Computed values

Calculations on the point defect Cd<sub>Ag</sub> (site 1 of 3) in Ag<sub>2</sub>Cu intermetallic [P-3m1, trigonal] (1 in 24) with HSE06 hybrid DFT yield a density of states within about 0.4 eV of the Fermi level of 0.227 states/eV per atom.

With WC, we obtain for MAX-phase GaNb<sub>2</sub>C a density of states within about 0.4 eV of the Fermi level of 0.406 states/eV per atom.